First-principles data

We ran TASK on r²SCAN geometries on cubic ZnS (F-43m) doped with I on 3.12% of the S sites (8.0×10²⁰ cm⁻³) (periodic neutral impurities, r2SCAN lattice of the undoped host, spin-orbit coupling neglected) (remark: the same calculation in HSE06 missed its lab check) and found that its theoretical change in the band gap (undoped host with as many electrons in jellium) is -0.052 eV.
When the etch step (*O)3Si(CH3) + HF(g) + HF(g) → (*O)2SiF(CH3) + *OH + HF(g) (HF breaking the Si-O back bond, with a second HF as the proton's relay) on α-cristobalite SiO2(101) with a surface Si-CH3 density of 4.9 nm⁻² (1.63 nm² supercell) is calculated with RPBE//r²SCAN+rVV10 (remark: r2SCAN+rVV10 missed its lab check on barriers; a better way to the gas may need less; a higher saddle may lie on the way; the saddle covers only a later part of the step), the overall barrier (largest rise from any state to a later one, desorption included) is 1.67 eV.
When the reaction of NbF5 with HBr to form NbBrF4 and HF in the gas phase is calculated with ωB97M-V//ωB97X-D3(BJ), the Eckart tunneling factor at the highest transition state (100 °C) is 1, the Eckart tunneling factor at the highest transition state (200 °C) is 1, the Eckart tunneling factor at the highest transition state (300 °C) is 1 and the Eckart tunneling factor at the highest transition state (400 °C) is 1.
We ran r²SCAN+rVV10 on one H2O molecule in borosilicate glass with four B to 15 Si (modelled as Si30B8O72) (at one cell's lowest site, centred 2.14 Å from the nearest atom of the undisturbed glass, closest contact O to B 1.79 Å, at rest) (remark: the glass is a bond-switching model) and found that its harmonic wavenumber of the guest with the glass held still (7th highest mode) is 280 cm-1, its harmonic wavenumber of the guest with the glass held still (8th highest mode) is 210 cm-1 and its harmonic wavenumber of the guest with the glass held still (9th highest mode) is 160 cm-1.
When W_C at the 30° Shockley partial in carbon (C) in Fd-3m (Burgers vector 1/6⟨112⟩, line along ⟨110⟩, glide plane (111), core structure: glide set, with its core atoms paired along the line, one defect per 10.1 Å of line) is calculated with HSE06 on r²SCAN geometries (remark: not checked against measurements), the transition level above the bulk valence band (+1/0, in the bulk) is 1.29 eV and the transition level above the bulk valence band (0/-1, in the bulk) is 4.28 eV.
When a pair made of tin replacing gallium and cadmium replacing gallium in wurtzite gallium(III) nitride in P6_3mc (net charge +1, electron spin 1/2, roughly Cs local symmetry) is calculated with HSE06 hybrid DFT, the net spin on all the Cd atoms is 0.04 electrons, the net spin on all the Ga atoms is -0.03 electrons, the net spin on all the N atoms is 0.98 electrons and the net spin on all the Sn atoms is 0.00 electrons.
When rhodium replacing zirconium in m-zirconium dioxide (charge +2, spin 3/2, about C1 symmetry, nucleus: Zr with 7 O at 2.03 to 2.29 Å, 3.8 Å from the atom with the most spin) is calculated with HSE06 hybrid DFT (remark: a lower, rearranged state exists), the net spin on the atom (in its Voronoi cell) is -0.013 electrons, the net s spin on the atom (in its PAW sphere) is -0.003 electrons and the net d spin on the atom (in its PAW sphere) is -0.011 electrons.
We ran DD-PBE0 on an interstitial O2 molecule in amorphous Ga-Zn oxide (Ga:Zn = 5:1) (at a site beside a void where it rests at charge 0 as a triplet O2 molecule, with O bonded to no metal, and O bonded to no metal, Fermi level at the conduction band minimum, against O2 gas) (remark: a learned potential made the glass; not checked against measurements, and a related check on crystals missed; without dispersion; one site in one model) and found that its formation energy (charge 0) is 1.30 eV, its formation energy (charge -1) is -0.12 eV and its formation energy (charge -2) is -1.71 eV.
When Ga on Ge's site next to Ga on Ge's site in rutile GeO2 in P42/mnm (in its lowest form at each charge) is calculated with DD-r²SCAN (remark: the pair may not be bound; not checked against measurements), the relaxation volume (charge -2, Fermi level at the valence band top) is 7.0 Å³, the relaxation volume (charge -2, Fermi level at the conduction band bottom) is -9.7 Å³, the slope of the formation energy with tensile biaxial strain in the (001) plane (charge -2, Fermi level at the valence band top) is -146 meV/% and the slope of the formation energy with tensile strain under uniaxial stress along [100] (charge -2, Fermi level at the valence band top) is -38 meV/%.
We ran HSE06 on r²SCAN geometries on the recoil ejection of In from the surface of bare InP(110) surface (In recoil perpendicular to and away from the surface, site 0.64 Å below the outermost atom, 3 In–P surface bonds, cell area 1.47 nm², 0 K) (remark: not checked against measurements) and found that its frozen-atom removal energy (to take neutral In far away with every atom frozen) is 5.95 eV.
We ran r²SCAN+rVV10 on a shorted capacitor of polar (Pca21) Hf0.5Zr0.5O2 (001) between O-ended IrO2(100) electrodes (8 cation planes thick, ordered alloy, rutile IrO2 strained to fit the film, abrupt single-domain model, polarization counted from cubic fluorite, with 1/2 O removed and 1/2 F added for each outermost cation at its top interface, polarized away from the top interface, at the interface that the polarization points away from) (remark: not checked against measurements; the film reconstructed here) and found that its areal density of contacts from the film's O to the electrode's Ir is 3.8 per nm², its shortest length of contacts from the film's O to the electrode's Ir is 1.99 Å, its mean length of contacts from the film's O to the electrode's Ir is 2.00 Å, its areal density of contacts from the film's F to the electrode's Ir is 3.8 per nm², its shortest length of contacts from the film's F to the electrode's Ir is 1.99 Å and its mean length of contacts from the film's F to the electrode's Ir is 2.04 Å.
When the gas-phase dissociative electron attachment e⁻ + MoCp(NH2)2 → MoCp(NH2)⁻ + NH2 is calculated with CCSD(T)//ωB97X-D3(BJ) (remark: not checked against measurements; a ground state's spin is unsure; spin-contaminated), the thermochemical threshold energy at 0 K is 2.61 eV.
We ran rev-vdW-DF2 on (CH3)3CNH2 adsorbed on Rh(111) precovered with 1.9 (EtCp) per nm² (1.57 nm² cell) (remark: this method missed its lab check on clean surfaces) and found that its adsorption energy (negative if bound) is -1.16 eV.
We ran RPBE on diffusion of the N self-interstitial along the Σ5 (001) twist grain boundary in rock-salt TiN (remark: not checked against measurements) and found that its migration barrier (along [310]) is 1.69 eV, its migration barrier (along [-130]) is 1.69 eV, its migration barrier in the easiest direction minus the bulk's is 1.02 eV and its migration barrier in the easiest direction minus the bulk's, plus the segregation energy is -4.11 eV.
When a surface O atom (bonded to W of the adsorbate; accepting an H bond from O; 2.6 Å above the adsorbate-free surface's top heavy atom) beside reacted WF6 (split into F5OW (with O from the slab, with no bond to the surface) and F (on Mg)) on MgO(111) after surface hydroxylation, with 13.1 OH/nm² in bridging positions (coverage = 1.09/nm2) is calculated with PBEsol ΔSCF on r²SCAN+rVV10 geometries (remark: its lab check passed, but had no case like this; other products may be lower), the core-level O 1s binding energy (from the vacuum level of the adsorbate-free surface, calibrated to one measured line) is 534.30 eV and the core-level O 1s binding-energy shift (relative to the substrate's own line) is 1.93 eV.
We ran r²SCAN-D4/SMD//B3LYP-D4 on the aqueous cleavage of the Si-Si bond of SiH(OSiH3)2-SiH3 (a cluster model of silicon's native oxide) by HF with H3O⁺ (associative mechanism, 3 additional explicit waters, preformed etchant complex at 1 mol/L) (remark: this method missed its lab check; the change with temperature is unreliable) and found that its log10 of the Eyring rate per bond in s⁻¹ (80 °C, 1 mol/L of preassociated etchant) is -7.3.
We ran r²SCAN+rVV10 on a surface O atom (bonded to 3 La, and to Hf of the adsorbate; 0.3 Å below the adsorbate-free surface's top heavy atom) beside the adsorbed product of the step O-H* + O-Hf(C5H5)(NMe2)2* → (O)2Hf(C5H5)(NMe2)* + HNMe2 (earlier: HfCp(NMe2)3 binds at O-H and loses NMe2 as HNMe2) on hydroxylated hexagonal La2O3(0001) (10.0 OH/nm²) (coverage = 0.83/nm2) (remark: one of several forms of this termination; the surface is metastable, as it has a lower form; the product may have lower forms) and found that its shortest bond length O-La is 2.49 Å, its longest bond length O-La is 2.97 Å and its bond length O-Hf (to the adsorbate) is 1.93 Å.
When the aqueous conversion of [Fe(C10H12N2O8)]²⁻ (distorted octahedral, quintet, ligand bound by 2 amine N and 4 carboxyl O) to [Fe(C10H12N2O8)(H2O)]²⁻ (octahedral, quintet, ligand bound by 2 amine N and 3 carboxyl O) (balanced by liquid water; ligand, in any protonation state: ethylenediaminetetraacetate) is calculated with r²SCAN-D4/SMD//B3LYP-D4 with no outer waters (remark: not checked against measurements), the standard Gibbs energy change at 25 °C is 18.4 kJ/mol.
We ran r²SCAN ΔSCF on r²SCAN+rVV10 geometries on a surface Si atom (bonded to 3 N, and to N of the adsorbate; 0.2 Å below the adsorbate-free surface's top heavy atom; Si-N 1.73 to 1.76 Å, Si-adsorbate N 1.81 Å) beside intact adsorbed SiH2(NEt2)2 on bare (0001)-oriented β-Si3N4 surface (coverage = 0.67/nm2) (remark: its lab check passed, but had no case like this; the surface is metastable, as it has a lower form; partly dissociated, with a bond stretched by over 18%; at best metastable, as a reacted form is lower) and found that its core-level Si 2p3/2 binding energy (from the vacuum level of the adsorbate-free surface, calibrated to one measured line) is 107.64 eV, its core-level Si 2p3/2 binding-energy shift (relative to the substrate's own line) is 0.84 eV, its initial-state part of the Si 2p3/2 shift (relative to the substrate's own line) is 0.87 eV and its final-state (screening) part of the Si 2p3/2 shift (relative to the substrate's own line) is -0.03 eV.
When a 6-layer stack of WS2 in AbA BcB CaC BcB CaC AbA stacking (sites lettered from the bottom, anions in capitals) is calculated with HSE06 on r²SCAN+rVV10 geometries (remark: not checked against measurements), the share of the valence band maximum on layer 6 from the bottom is 6 %, the conduction band minimum relative to the vacuum above (at K) is -3.945 eV, the share of the conduction band minimum on layer 1 from the bottom is 100 %, the share of the conduction band minimum on layer 2 from the bottom is 0.00 %, the share of the conduction band minimum on layer 3 from the bottom is 0.00 % and the share of the conduction band minimum on layer 4 from the bottom is 0.00 %.
When the bimolecular gas-phase abstraction step CF3 + Al(CH3)2Cl → CHF3 + Al(CH2)(CH3)Cl is calculated with ωB97X-D3(BJ), the C-H distance (reacting bond in the first reactant) is 1.10 Å, the C-H Mayer bond order (reacting bond in the first reactant) is 0.93, the Hirshfeld charge on the Al in the first reactant is 0.58 e and the Hirshfeld charge on the C at the reaction site in the first reactant is -0.31 e.
We ran RPBE on rescaled rev-vdW-DF2 geometries on a single rhodium atom substituted into the palladium lattice 2.3 Å beneath the (111) face (remark: the same calculation in rev-vdW-DF2 missed its lab check on pure metals) and found that its substitution energy (Rh taken from solid Rh, Pd returned to solid Pd) is 0.29 eV and its segregation energy (from the like site 4.5 Å deep, negative if this site is favored) is 0.01 eV.
We ran LAK on r²SCAN geometries on an O atom (bonded to 3 In; 3.70 Å from the defect) at an O vacancy holding one H (charge +1; as H on metal; the missing O was bonded to 4 In; nearest metals In at 2.3 Å, In at 2.4 Å, In at 2.5 Å, In at 2.6 Å and In at 3.5 Å) in glassy In2O3 (remark: such values missed their lab check; a learned potential made the glass) and found that its quadrupole coupling C_Q of ¹⁷O is 4.38 MHz.
When the recoil ejection of Cl from the surface of amorphous HfO2 with 6.7 OH per nm², then modified (added HCl: 0.8 per nm²) (kick along the outward normal to the Cl atom, which has 1 Cl-Hf bond to the surface and lies 1.27 Å below the highest atom, 1.19 nm² cell at 0 K) is calculated with PBEsol on r²SCAN geometries (remark: not checked against measurements; a learned potential made the glass), the frozen-atom removal energy (to take neutral Cl far away with every atom frozen) is 5.79 eV.